gaseous TeF2, name: tellurium difluoride
functional: binary-encounter-Bethe (BEB) theory on G0W0 levels//ωB97X-D3(BJ)
remark: not checked against measurements
Maxwell-averaged electron ionisation rate coefficient ⟨σv⟩ at T_e = 2 eV: 2.5e-16 m³/s
Maxwell-averaged electron ionisation rate coefficient ⟨σv⟩ at T_e = 3 eV: 1.7e-15 m³/s
Maxwell-averaged electron ionisation rate coefficient ⟨σv⟩ at T_e = 5 eV: 9.3e-15 m³/s
Maxwell-averaged electron ionisation rate coefficient ⟨σv⟩ at T_e = 10 eV: 4.6e-14 m³/s

gaseous IrCp(CO)(thf), name: carbonyl(cyclopentadienyl)(tetrahydrofuran)iridium
functional: binary-encounter-Bethe (BEB) theory on Hartree-Fock orbitals with an ωB97M-V threshold
remark: not checked against measurements
Maxwell-averaged electron ionisation rate coefficient ⟨σv⟩ at T_e = 2 eV: 2.1e-15 m³/s
Maxwell-averaged electron ionisation rate coefficient ⟨σv⟩ at T_e = 3 eV: 1.1e-14 m³/s
Maxwell-averaged electron ionisation rate coefficient ⟨σv⟩ at T_e = 5 eV: 5e-14 m³/s
Maxwell-averaged electron ionisation rate coefficient ⟨σv⟩ at T_e = 10 eV: 2.3e-13 m³/s

gaseous CoOCl2, name: dichlorooxocobalt
functional: binary-encounter-Bethe (BEB) theory on G0W0 levels//ωB97X-D3(BJ)
remark: not checked against measurements
Maxwell-averaged electron ionisation rate coefficient ⟨σv⟩ at T_e = 2 eV: 1.4e-16 m³/s
Maxwell-averaged electron ionisation rate coefficient ⟨σv⟩ at T_e = 3 eV: 1.5e-15 m³/s
Maxwell-averaged electron ionisation rate coefficient ⟨σv⟩ at T_e = 5 eV: 1.1e-14 m³/s
Maxwell-averaged electron ionisation rate coefficient ⟨σv⟩ at T_e = 10 eV: 6.6e-14 m³/s

gaseous MoCp2(OMe), name: bis(cyclopentadienyl)(methoxo)molybdenum
functional: binary-encounter-Bethe (BEB) theory on G0W0 levels//ωB97X-D3(BJ)
remark: not checked against measurements
Maxwell-averaged electron ionisation rate coefficient ⟨σv⟩ at T_e = 2 eV: 3e-15 m³/s
Maxwell-averaged electron ionisation rate coefficient ⟨σv⟩ at T_e = 3 eV: 1.5e-14 m³/s
Maxwell-averaged electron ionisation rate coefficient ⟨σv⟩ at T_e = 5 eV: 6.9e-14 m³/s
Maxwell-averaged electron ionisation rate coefficient ⟨σv⟩ at T_e = 10 eV: 2.9e-13 m³/s

gaseous TaF4(OiPr), name: tetrafluoro(isopropoxo)tantalum
functional: binary-encounter-Bethe (BEB) theory on G0W0 levels//ωB97X-D3(BJ)
remark: not checked against measurements
Maxwell-averaged electron ionisation rate coefficient ⟨σv⟩ at T_e = 2 eV: 9.6e-17 m³/s
Maxwell-averaged electron ionisation rate coefficient ⟨σv⟩ at T_e = 3 eV: 1.3e-15 m³/s
Maxwell-averaged electron ionisation rate coefficient ⟨σv⟩ at T_e = 5 eV: 1.3e-14 m³/s
Maxwell-averaged electron ionisation rate coefficient ⟨σv⟩ at T_e = 10 eV: 9e-14 m³/s

gaseous GaBr, name: gallium monobromide
functional: binary-encounter-Bethe (BEB) theory on G0W0 levels//ωB97X-D3(BJ)
remark: not checked against measurements
Maxwell-averaged electron ionisation rate coefficient ⟨σv⟩ at T_e = 2 eV: 4.2e-16 m³/s
Maxwell-averaged electron ionisation rate coefficient ⟨σv⟩ at T_e = 3 eV: 3e-15 m³/s
Maxwell-averaged electron ionisation rate coefficient ⟨σv⟩ at T_e = 5 eV: 1.7e-14 m³/s
Maxwell-averaged electron ionisation rate coefficient ⟨σv⟩ at T_e = 10 eV: 7.1e-14 m³/s

gaseous In(allyl)Me2, name: (allyl)dimethylindium
functional: binary-encounter-Bethe (BEB) theory on G0W0 levels//ωB97X-D3(BJ)
remark: not checked against measurements
Maxwell-averaged electron ionisation rate coefficient ⟨σv⟩ at T_e = 2 eV: 7.6e-16 m³/s
Maxwell-averaged electron ionisation rate coefficient ⟨σv⟩ at T_e = 3 eV: 5.2e-15 m³/s
Maxwell-averaged electron ionisation rate coefficient ⟨σv⟩ at T_e = 5 eV: 3e-14 m³/s
Maxwell-averaged electron ionisation rate coefficient ⟨σv⟩ at T_e = 10 eV: 1.4e-13 m³/s

gaseous YCl2(NCO), name: dichloro(isocyanato)yttrium
functional: binary-encounter-Bethe (BEB) theory on G0W0 levels//ωB97X-D3(BJ)
remark: not checked against measurements
Maxwell-averaged electron ionisation rate coefficient ⟨σv⟩ at T_e = 2 eV: 2.9e-16 m³/s
Maxwell-averaged electron ionisation rate coefficient ⟨σv⟩ at T_e = 3 eV: 2.8e-15 m³/s
Maxwell-averaged electron ionisation rate coefficient ⟨σv⟩ at T_e = 5 eV: 2e-14 m³/s
Maxwell-averaged electron ionisation rate coefficient ⟨σv⟩ at T_e = 10 eV: 1.1e-13 m³/s